Calculated properties

According to PET-OMat-S+D3(BJ) (machine-learned potential), tetragonal Be3B2O6 (P4_2/mnm) has a V/N of 7.0 Å³ per atom.
According to r2SCAN, rhombohedral Y4LaP5 (R-3m) has a V/N of 23.9 Å³ per atom.